Calculated properties

B3LYP-D4/C-PCM predicts that the second intermediate of the Si(GeH$_{3}$)(OH)$_{2}$–GeH$_{3}$ cluster (modelling SiGe) during hydrolytic cleavage of its Si–Ge bond in water (2 further explicit waters, in pure water, associative path; at this point: with the bond broken and a new group on the center) has a d(Si–Ge) for the bond to the leaving group of 4.257 Å.

B3LYP-D4/C-PCM gives the third transition state (TS3) in the aqueous cleavage of the Si-Ge bond of Si(GeH$_{3}$)(OH)F-GeH$_{3}$, a cluster model of SiGe, by F⁻ (3 further explicit waters, etchant at 1 mol/L, associative path; at this point: H transfer) a d(Si–Ge) for the bond to the leaving group of 4.223 Å and an imag. freq. (abs. value) of 856 cm^-1.